We ran rev-vdW-DF2 on W3MoSSe7 [P3m1] (+2% biaxial strain in the (0001) plane, other dimensions held) and found that its hole effective mass mh* harmonically averaged over directions is 0.909 m0, its energy relative to the unstrained structure is 11.01 meV atom⁻¹ and its mean in-plane stress (negative in compression) is 4.307 GPa.